ωB97M-V//ωB97X-D3(BJ) predicts that gaseous nPr (name: propyl radical) (remark: the ion is at best metastable) has an adiabatic electron affinity of -0.07 eV.
PBE0-D3(BJ)//ωB97X-D3(BJ) gives gaseous AlH(NMe3) (name: hydrido(trimethylamine)aluminium) (remark: not checked against measurements; more diffuse functions might bind the anion more; the ion is at best metastable; a dipole-bound anion wouldn't show in this basis) an adiabatic electron affinity (the anion is in loosely held pieces) of -0.27 eV.